Calculated properties

Within DFT-HSE06, the Ti-Zr pair (Ti(Hf)–Zr(Hf)) in monoclinic hafnium(IV) oxide (P2₁/c) (charge +1, spin 1/2, about C1 symmetry) is found to have a net spin on all the Hf atoms of -0.02 electrons, a net spin on all the O atoms of 1.06 electrons, a net spin on all the Ti atoms of -0.04 electrons and a net spin on all the Zr atoms of -0.01 electrons.